Simulation summary

hexagonal HfB<sub>2</sub> (#191), vacancy-mediated Cr diffusion, on the Hf sublattice, in a pair with one Hf vacancy by optB86b-vdW on r2SCAN geometries => magnetic moment of Cr in the lowest-energy state 1.31 Bohr magnetons
orthorhombic TiSi<sub>2</sub> (#63), Cr<sub>i</sub> diffusion, lattice constants a < c < b by optB86b-vdW on r2SCAN geometries => μ(Cr) at the transition state 1.13 Bohr magnetons